DFT results

| crystal | system | method | remark | net spin within the atom's Voronoi cell [electrons] |
|---|---|---|---|---|
| silicon | nearest-neighbor C$_\text{i}$–Ge$_\text{Si}$ pair, charge +1, spin 1/2, about Cs symmetry, nucleus: Si with 4 Si at 2.34 to 2.36 Å, 3.31 Å from the atom with the most spin, mean of 2 alike | DD-PBE0 on HSE06 geometries | sensitive to the k-mesh | 0.037 |